DFT results

Within r²SCAN+rVV10, YGaSe3 in R3m is found to have a magnetic moment of 0.00 μB per atom.
Within r²SCAN+rVV10, Si3As4O12 in P1 is found to have a shear modulus of 23.7 GPa and a Young's modulus of 56.7 GPa.
Within r²SCAN's bands fitted to HSE06's (with spin-orbit coupling), 2H-barium nickelate in No. 194 (temperature: 900, bands: hse06, carriers: electrons, doping: 19) is found to have a band gap of the bands used, in HSE06 with spin-orbit coupling of 3.20 eV.
YRe2SiC in No. 63 was studied in r²SCAN, where its volume equals 15.5 Å³ per atom.
Within r²SCAN, the (02-21) surface of IrAlSi6 in R-3 (remark: perhaps lowered by a distortion) is found to have a surface energy of 0.83 J/m².
Within r²SCAN, ScSI in Pmmn is found to have a magnetic moment of 0.00 μB per atom.
BaY2(O2)F6 in C2/m was studied in r²SCAN+rVV10, where its volume equals 14.7 Å³ per atom.
ScTa3S6 in No. 155 (temperature: 300) was studied in HSE, where its lattice thermal conductivity along c at 300 K by the Boltzmann equation in HSE06 equals 12.18 W/(m K).